Computed values

Q: What does PET-OMat-S (machine-learned potential) give for Sc2MoGa5 (space group I4mm, No. 107)?
A: The bulk modulus is 97 GPa.

Task: estimate the PET-OMat-S (machine-learned potential) result for ZrNiSi2 (space group P4/nmm, No. 129).
Answer: bulk modulus 134 GPa

Q: What does PET-OMat-S (machine-learned potential) give for Pb3CdSnS5 (space group R3m)?
A: The bulk modulus is 56 GPa.

Q: What does PBEsol give for CoPtMn (space group Imm2, No. 44) (remark: doubtful)?
A: The bulk modulus is 188 GPa.